Computed values

| crystal | space group | functional | elastic constant C33 [GPa] | elastic constant C44 [GPa] | Poisson's ratio (Hill average) | longitudinal speed of sound in a polycrystal [km/s] | transverse speed of sound in a polycrystal [km/s] | elastic Debye temperature [K] |
|---|---|---|---|---|---|---|---|---|
| Ir2Si2Sr | No. 139 | HSE03 | 141.0 | 97.36 | 0.181 | 5.033 | 3.140 | 395.6 |